{"compound": "GaY6Se3S2", "space_group": "C2/m", "method": "DFT (r2SCAN)", "remark": "metallic, and in good metals electrons carry most of the heat", "Pugh's ratio B/G": 1.59, "longitudinal wave velocity [km/s]": 5.23, "transverse sound velocity [km/s]": 3.06, "average speed of sound [km/s]": 3.39, "Debye temperature T_D [K]": 353, "minimal lattice thermal conductivity (k_min) [W/m·K]": 0.77}
{"compound": "Ir5CuGa4", "space_group": "P4/mmm", "method": "DFT (r2SCAN)", "remark": "metallic, and in good metals electrons carry most of the heat", "Pugh's ratio B/G": 2.68, "longitudinal wave velocity [km/s]": 4.83, "transverse sound velocity [km/s]": 2.41, "average speed of sound [km/s]": 2.70, "Debye temperature T_D [K]": 337, "minimal lattice thermal conductivity (k_min) [W/m·K]": 0.94}
{"compound": "ScNi4Zn8", "space_group": "I4/mmm", "method": "DFT (r2SCAN)", "remark": "metallic, and in good metals electrons carry most of the heat", "Pugh's ratio B/G": 2.25, "longitudinal wave velocity [km/s]": 5.17, "transverse sound velocity [km/s]": 2.73, "average speed of sound [km/s]": 3.05, "Debye temperature T_D [K]": 383, "minimal lattice thermal conductivity (k_min) [W/m·K]": 1.1}
{"compound": "ZrLiSe2", "space_group": "P-3m1", "method": "DFT (r2SCAN)", "remark": "metallic, and in good metals electrons carry most of the heat", "Pugh's ratio B/G": 1.47, "longitudinal wave velocity [km/s]": 4.51, "transverse sound velocity [km/s]": 2.70, "average speed of sound [km/s]": 2.99, "Debye temperature T_D [K]": 326, "minimal lattice thermal conductivity (k_min) [W/m·K]": 0.74}
{"compound": "ZrCu2TeSe2", "space_group": "C2/m", "method": "DFT (r2SCAN)", "Pugh's ratio B/G": 2.10, "longitudinal wave velocity [km/s]": 3.79, "transverse sound velocity [km/s]": 2.05, "average speed of sound [km/s]": 2.28, "Debye temperature T_D [K]": 242, "minimal lattice thermal conductivity (k_min) [W/m·K]": 0.55}
{"compound": "GaPdLa4", "space_group": "C2/c", "method": "DFT (r2SCAN)", "remark": "metallic, and in good metals electrons carry most of the heat", "Pugh's ratio B/G": 2.07, "longitudinal wave velocity [km/s]": 2.68, "transverse sound velocity [km/s]": 1.45, "average speed of sound [km/s]": 1.62, "Debye temperature T_D [K]": 157, "minimal lattice thermal conductivity (k_min) [W/m·K]": 0.33}
{"compound": "Mo2MgO4", "space_group": "Cm", "method": "r2SCAN+U", "Pugh's ratio B/G": 2.46, "longitudinal wave velocity [km/s]": 6.10, "transverse sound velocity [km/s]": 3.13, "average speed of sound [km/s]": 3.51, "Debye temperature T_D [K]": 461, "minimal lattice thermal conductivity (k_min) [W/m·K]": 1.3}
{"compound": "Cu6Zn2Ge", "space_group": "P-1", "method": "DFT (r2SCAN)", "remark": "metallic, and in good metals electrons carry most of the heat", "Pugh's ratio B/G": 4.12, "longitudinal wave velocity [km/s]": 4.59, "transverse sound velocity [km/s]": 1.97, "average speed of sound [km/s]": 2.22, "Debye temperature T_D [K]": 286, "minimal lattice thermal conductivity (k_min) [W/m·K]": 0.89}